Computed values

HISS run on Y3CuAl3Si2 (yttrium copper aluminum silicide) (P-62m, #189), (10-10) slab, 17.8 Å film finished: average DOS within approximately ±0.2 eV of the Fermi level = 0.310 states/eV per atom
DFT-r2SCAN run on Ga2AlAs3 (gallium aluminum arsenide) (R3, #146), Va_As^{0} center (site 3 of 4), 48-atom cell finished: average displacement of first-nearest-neighbor atoms away from the defect site = -0.166 Å, max. displacement of host atoms = 0.451 Å
DFT-r2SCAN run on HfZrC (hafnium zirconium carbide) (P3m1, #156), (11-20) slab, 8.2 Å film finished: E_vac − EF = 3.16 eV
DFT-HSE06 run on (11-20) intermetallic Ni2CuAl4 surface (R3m, #160), 5.5 Å film (remark: doubtful: the k-mesh, or the interpolation on it, may be too coarse) finished: average DOS within approximately ±0.2 eV of the Fermi level = 0.344 states/eV per atom